## the reaction Hf(NH3)Cl4* → HfCl4* + NH3* on Hf/N-terminated HfN(100)
r²SCAN+rVV10//rev-vdW-DF2 results
remark: the same calculation in rev-vdW-DF2 missed its lab check; no saddle was found on the path
top of the proposed energy profile, referenced to the adsorbed reactant: 1.27 eV